formula	space group	system	theory	result
orthorhombic GeS2	No. 43	-	PET-OMAD-S (machine-learned potential)	min. optical phonon freq. at Γ (imag. as negative) 39.48 cm⁻¹
rhombohedral AgCa2O6I	No. 146	[1-100] axis strained by +4.5%, remaining dimensions unchanged	DFT-r2SCAN	min. optical phonon freq. at Γ (imag. as negative) 53.86 cm⁻¹; average electronic part of the relative permittivity 3.541; directionally averaged long-wavelength refractive index 1.882